Simulation summary

r²SCAN predicts that MoPAs in Cmc2$_{1}$ (under biaxial strain of -0.75% in the (001) plane) has a d$_{max}$ from P to its first coordination shell of 2.489 Å and a lattice strain Δd/d$_{0}$ of the (001) planes of 0.519 %. rVV10 gives ordered Ta$_{0.25}$Nb$_{0.75}$S$_{2}$ in C2/m a compression modulus of 47 GPa. MACE-MPA-0 (machine-learned potential) gives CsSeO4 in P-1 an arithmetic mean of the Voigt and Reuss shear moduli of 4.95 GPa, a VRH Young's modulus of 12.85 GPa, a Poisson's ratio (Hill) of 0.297, a longitudinal sound speed in the polycrystalline material of 2.180 km/s, a polycrystalline transverse sound velocity of 1.171 km/s and a Debye temperature from elastic constants of 140.8 K. HSE06 predicts that W$_{2}$Nb$_{2}$CN in P3m1 has a min. optical phonon freq. at Γ (imag. as negative) of 68.71 cm-1. MS-B86bl gives Ba$_{2}$LuWO$_{6}$ in C2/m a mean density of states in a window of roughly ±0.2 eV centred on E$_{F}$ of 0.310 states/eV per atom. LDA gives VS2 in P63mc (remark: not the ground state; doubtful) a mean density of states in a window of roughly ±0.2 eV centred on E$_{F}$ of 0.655 states/eV per atom. r2SCAN+D3(BJ) predicts that CsKBi$_{2}$O$_{4}$ in C2 has a calculated bandgap of 2.47 eV. PET-MAD-S 1.6 (machine-learned potential) predicts that Ge2SnN4 in R3m has a min. optical phonon freq. at Γ (imag. as negative) of 129.7 cm-1, an average lattice thermal conductivity at 300 K of 22.02 W/(m K), a κ$_{L}$ (⊥ c, 300 K) of 20.15 W/(m K), a κ$_{ph}$ ∥ c at 300 K of 25.76 W/(m K) and an average lattice thermal conductivity of the isotopically pure crystal at 300 K of 23.22 W/(m K).